Crystal & Method & Remark & Result \\
\hline
non-crystalline Si₀.₇₇Zr₀.₁₈B₀.₀₅O₁.₂₉₃N₀.₄₅₄ & r²SCAN+rVV10 & a learned potential made the glass & isochoric specific heat capacity from harmonic phonons at 500 K 0.831 J g⁻¹ K⁻¹; isochoric specific heat capacity from harmonic phonons at 600 K 0.884 J g⁻¹ K⁻¹ \\
amorphous Zr55Ti25Hf20 oxide & r²SCAN+rVV10 & a learned potential made the glass & isochoric specific heat capacity from harmonic phonons at 500 K 0.513 J g⁻¹ K⁻¹; isochoric specific heat capacity from harmonic phonons at 600 K 0.531 J g⁻¹ K⁻¹ \\
non-crystalline 77ZnO–13GeO₂–10SiO₂ (mol%) & r²SCAN+rVV10 & a learned potential made the glass & isochoric specific heat capacity from harmonic phonons at 500 K 0.602 J g⁻¹ K⁻¹; isochoric specific heat capacity from harmonic phonons at 600 K 0.622 J g⁻¹ K⁻¹ \\
amorphous Mo77Cu23 & r2SCAN & a learned potential made the glass; some cells are partly ordered & isochoric specific heat capacity from harmonic phonons at 500 K 0.276 J g⁻¹ K⁻¹; isochoric specific heat capacity from harmonic phonons at 600 K 0.278 J g⁻¹ K⁻¹ \\
non-crystalline 64.1SnO₂–25.4ZnO–10.5In₂O₃ (mol%) & r²SCAN+rVV10 & a learned potential made the glass & isochoric specific heat capacity from harmonic phonons at 100 K 0.169 J g⁻¹ K⁻¹; isochoric specific heat capacity from harmonic phonons at 150 K 0.248 J g⁻¹ K⁻¹; isochoric specific heat capacity from harmonic phonons at 200 K 0.309 J g⁻¹ K⁻¹; isochoric specific heat capacity from harmonic phonons at 250 K 0.355 J g⁻¹ K⁻¹; isochoric specific heat capacity from harmonic phonons at room temperature 0.388 J g⁻¹ K⁻¹; isochoric specific heat capacity from harmonic phonons at 400 K 0.430 J g⁻¹ K⁻¹ \\
amorphous W76B24 & r2SCAN & a learned potential made the glass & isochoric specific heat capacity from harmonic phonons at 500 K 0.165 J g⁻¹ K⁻¹; isochoric specific heat capacity from harmonic phonons at 600 K 0.168 J g⁻¹ K⁻¹ \\
non-crystalline Ge₂₀As₁₉Se₃₇S₂₄ & r²SCAN+rVV10 & a learned potential made the glass & isochoric specific heat capacity from harmonic phonons at 500 K 0.369 J g⁻¹ K⁻¹; isochoric specific heat capacity from harmonic phonons at 600 K 0.372 J g⁻¹ K⁻¹ \\
non-crystalline 70.2TiO₂–23.4WO₃–6.4Nb₂O₅ (mol%) & r²SCAN+rVV10 & a learned potential made the glass & isochoric specific heat capacity from harmonic phonons at 500 K 0.598 J g⁻¹ K⁻¹; isochoric specific heat capacity from harmonic phonons at 600 K 0.621 J g⁻¹ K⁻¹ \\
amorphous Si57Al26Zr11B6 oxynitride with 45% N & r²SCAN+rVV10 & a learned potential made the glass & isochoric specific heat capacity from harmonic phonons at 100 K 0.199 J g⁻¹ K⁻¹; isochoric specific heat capacity from harmonic phonons at 150 K 0.342 J g⁻¹ K⁻¹; isochoric specific heat capacity from harmonic phonons at 200 K 0.468 J g⁻¹ K⁻¹; isochoric specific heat capacity from harmonic phonons at 250 K 0.575 J g⁻¹ K⁻¹; isochoric specific heat capacity from harmonic phonons at room temperature 0.664 J g⁻¹ K⁻¹; isochoric specific heat capacity from harmonic phonons at 400 K 0.796 J g⁻¹ K⁻¹ \\
non-crystalline Hf₀.₇₁La₀.₂₃Al₀.₀₆O₁.₀₀₆N₀.₅₆₆ & r²SCAN+rVV10 & a learned potential made the glass & isochoric specific heat capacity from harmonic phonons at 100 K 0.123 J g⁻¹ K⁻¹; isochoric specific heat capacity from harmonic phonons at 150 K 0.175 J g⁻¹ K⁻¹; isochoric specific heat capacity from harmonic phonons at 200 K 0.216 J g⁻¹ K⁻¹; isochoric specific heat capacity from harmonic phonons at 250 K 0.246 J g⁻¹ K⁻¹; isochoric specific heat capacity from harmonic phonons at room temperature 0.269 J g⁻¹ K⁻¹; isochoric specific heat capacity from harmonic phonons at 400 K 0.297 J g⁻¹ K⁻¹ \\
amorphous C32Si29N26H13 at 2.337 g/cm³ & r²SCAN+rVV10 & a learned potential made the glass & isochoric specific heat capacity from harmonic phonons at 500 K 1.12 J g⁻¹ K⁻¹; isochoric specific heat capacity from harmonic phonons at 600 K 1.21 J g⁻¹ K⁻¹ \\
non-crystalline Ge₁₇As₈Se₇₅ & r²SCAN+rVV10 & a learned potential made the glass & isochoric specific heat capacity from harmonic phonons at 500 K 0.315 J g⁻¹ K⁻¹; isochoric specific heat capacity from harmonic phonons at 600 K 0.317 J g⁻¹ K⁻¹ \\